Computed values

| crystal | system | functional | remark | transition level above valence band of 4H-SiC (-1/-2) [eV] |
|---|---|---|---|---|
| interstitial C atom close to the interface between SiO2 and 4H-SiC(11-20) | defect bonded to 1 O and 1 Si at q = +2 and to 1 O and 2 Si at q = -2, located in amorphous SiO2 4.6 Å from interface 2 | HISS | one site in one model; one charge is only metastable; not converged with the cell's size; the same calculation in HSE06 missed its lab check | 4.20 |